| compound | symmetry | case | functional | result |
|---|---|---|---|---|
| LaAg2Al2 | P4/nmm | neutral Al vacancy (5-fold site), 40-atom cell | AM05 | density of states within about 0.4 eV of the Fermi level 0.631 states/eV per atom |
| Zr2Nb3Fe | #166 | Sn_Nb, sublattice concentration 1/12 | PBEsol | density of states within about 0.4 eV of the Fermi level 0.898 states/eV per atom |
| BaPdRhGe2 | #119 | Ag_Pd, sublattice concentration 1/5 | HSE06 | density of states within about 0.4 eV of the Fermi level 0.498 states/eV per atom |
| TaW5Mo2 | #55 | - | optB88-vdW | density of states within about 0.4 eV of the Fermi level 0.475 states/eV per atom |
| V2W6CN7 | P3m1 | - | PBEsol | density of states within about 0.4 eV of the Fermi level 0.431 states/eV per atom; shear modulus (Hill average) 223.4 GPa; Young's modulus (Hill average) 563.0 GPa; elastic constant C11 709.3 GPa; elastic constant C12 197.9 GPa; elastic constant C13 224.0 GPa |
| Ag5Al3 | #115 | Si_Al (next to 8 Ag and 4 Al), sublattice concentration 1/12 | HSE06 | density of states within about 0.4 eV of the Fermi level 0.230 states/eV per atom |
| Ba4La3YTe8 | R-3m | neutral La interstitial, 32-atom cell | r²SCAN+rVV10 | density of states within about 0.4 eV of the Fermi level 0.530 states/eV per atom |
| IrSn | #164 | Lu_Sn, sublattice concentration 1/18 | OFR2 | density of states within about 0.4 eV of the Fermi level 0.429 states/eV per atom |